Simulation summary

Formula & Symmetry & Case & experiment & Functional & Remark & Result \\
\hline
CsSbTeO$_{6}$ & Imma, orthorhombic & temperature: 300, bands: hse06, carriers: electrons, doping: 19 & - & AMSET (r²SCAN's bands fitted to HSE06's, with spin-orbit coupling) & - & thermoelectric power from AMSET for 10¹⁹ electrons/cm³ at 300 K -133 μV/K; n-type PF_max at 300 K calculated with AMSET 3.1 μW/(cm K²); AMSET power factor at 300 K and optimal electron doping along the most favourable axis 3.2 μW/(cm K²); thermoelectric power factor (PF) anisotropy ratio, best/worst axis, with electron doping optimised for the best axis (AMSET, T = 300 K) 1.1; zT_max (n-type, 300 K, assumed κ$_{lat}$) 0.08 \\
Ta$_{3}$Sn & Pm$\bar{3}$n, cubic & - & - & Meep, on r²SCAN & - & contrast of the reticle's dense line/space pattern 94.0 %; mask ΔBF between two pitches 6.9 nm \\
CSe2 & I-42d & - & - & r²SCAN+rVV10 & - & bulk modulus 51 GPa \\
BaAg6Al2 & C2/m & - & - & r2SCAN & - & volume 22 Å³ per atom \\
GdWN3 & Pna21 & - & - & r2SCAN & - & lowest optical phonon frequency 75 cm^-1 \\
Ge15Si & F-43m & - & - & r2SCAN & - & volume 23 Å³ per atom \\
TiSn$_{7}$O$_{16}$ & Immm, orthorhombic & - & - & r2SCAN & - & density ρ 6.61 g cm⁻³; formation energy with respect to competing phases 15 meV atom⁻¹; cohesive energy per atom 5.08 eV/atom \\
Al2Mo3N6 & P63/mcm & - & - & r²SCAN+rVV10 & - & magnetic moment per atom 0.0 μ_B/atom \\
Li$_{6}$CrF$_{8}$ & I4/mmm, tetragonal & - & - & r²SCAN+U & the magnetic order is undecided & magnetic moment per atom 0.3 μ_B/atom \\
Pt7Se8 & P-3m1 & spin-orbit: if heavy & - & Ziman's formula (on r²SCAN's electron-phonon coupling, with PBEsol's spin-orbit correction) & - & (1/ρ)(dρ/dT) of the phonon-limited resistivity at 300 K in r2SCAN with any SOC correction 0.354 % per K \\
Lu$_{7}$Mn$_{9}$Te$_{32}$ & P4mm, tetragonal & - & - & r²SCAN+rVV10 & - & maximum on-site magnetic moment 4.46 μB; net magnetization 0.04 T; absolute spin polarisation at the Fermi level 13 %; ferromagnetic stabilization energy relative to the lowest competing magnetic order -364 meV per magnetic atom \\
Hf3Ti7O20 & P21/c & (101) surface & - & r2SCAN & - & surface energy γ 1.2 J/m² \\
(NH$_{4}$)$_{3}$RbGe$_{4}$Br$_{12}$ & P1, triclinic & - & - & r²SCAN+rVV10 & - & magnetic moment per atom 0.0 μ_B/atom \\
ordered AlSb$_{0.5}$As$_{0.5}$ & P$\bar{4}$m2, tetragonal & - & - & HSE06 with spin-orbit coupling & - & minimum direct gap minus fundamental gap from HSE06 with spin-orbit coupling 0.00 eV; HSE06 band gap reduction due to spin-orbit coupling 0.19 eV \\
Cu$_{2}$HgSiTe$_{4}$ & I$\bar{4}$2m, tetragonal & temperature: 600, bands: hse06, carriers: holes, doping: 19 & - & AMSET without the carriers' screening of phonons (r²SCAN's bands fitted to HSE06's, with spin-orbit coupling) & - & AMSET-calculated hole mobility μ$_{h}$ at 600 K 82 cm² V⁻¹ s⁻¹; μ$_{h}$ (AMSET, 600 K, second-best axis) 77 cm² V⁻¹ s⁻¹; POP share of the total hole scattering rate at 600 K (pure crystal) 91 %; intrinsic hole–polar-phonon scattering rate at 600 K 47.4 per ps; μ$_{h}$ (p = 10¹⁹ cm⁻³, 600 K, AMSET) 67 cm² V⁻¹ s⁻¹; σ (p = 10¹⁹ cm⁻³, 600 K, AMSET) 108 S/cm \\
Nd$_{3}$N$_{2}$S & P$\bar{3}$m1, trigonal & - & - & r²SCAN, from the optical spectrum & - & Drude plasma energy ħω_p 3.74 eV \\
Au$_{7}$InGa$_{3}$Rh$_{3}$O$_{14}$ & R3, rhombohedral & - & - & r2SCAN & - & ε$_{∞}$ (r2SCAN) 8.85 \\
LiTi$_{3}$C$_{2}$O$_{2}$ (0001) & R$\bar{3}$m, rhombohedral & - & - & r2SCAN & - & vacuum work function 1.4 eV \\
CdSn$_{4}$Te$_{5}$ & P3m1, trigonal & - & - & r²SCAN+rVV10 & - & magnetic moment per atom 0.0 μ_B/atom \\
Ba2AlNbO6 & Fm-3m & - & - & r2SCAN & - & mass of H₂O taken up from ice in the first step relative to the material's initial mass 1.2 % \\
BeB2N2 & P3m1 & - & - & r2SCAN & - & modulus of rigidity 218 GPa; Young's modulus 521 GPa \\
Ca$_{3}$Al$_{2}$Sb$_{4}$ & C2/c, monoclinic & - & - & r2SCAN & - & density ρ 4.10 g cm⁻³; formation energy with respect to competing phases 19 meV atom⁻¹; cohesive energy per atom 3.46 eV/atom \\
LaNiBi & F$\bar{4}$3m, cubic & temperature: 300 & - & HSE06 & - & κ$_{L}$ along the highest-κ$_{L}$ direction (BTE, HSE06, 300 K) 4.56 W/(m K); mean lattice contribution to the thermal conductivity at 300 K with all elements monoisotopic (Boltzmann equation, HSE06) 4.58 W/(m K); relative weight of four-phonon processes in the scattering of heat-conducting phonons at 300 K with the HSE06 hybrid functional 17 %; phonon mean free path at 50% cumulative lattice thermal conductivity at 300 K (BTE, HSE06) 16.0 nm; 300 K lattice thermal conductivity (LTC) along a from the Peierls–Boltzmann equation using HSE06 4.56 W/(m K); κ$_{L}$ along b at 300 K (BTE, HSE06) 4.56 W/(m K) \\
trigermanium tetranitride (Ge$_{3}$N$_{4}$) & I$\bar{4}$3d, cubic & - & Ge3N4 (phase not stated): density = 5.25 g/cm³ (300 K) & r2SCAN & - & density ρ 5.77 g cm⁻³; formation energy with respect to competing phases 58 meV atom⁻¹; cohesive energy per atom 4.50 eV/atom \\